Simulation summary

SrMgZn3 (space group I-4m2) by GGA-PBEsol => lowest optical phonon at the zone centre (negative if imaginary) 99.20 cm⁻¹, resistivity from phonons at 300 K (in the basal plane) 12.53 μΩ cm, resistivity from phonons at 300 K (along c) 14.32 μΩ cm, electron-phonon coupling constant λ 0.437, electrons' mean free path at 300 K 8.045 nm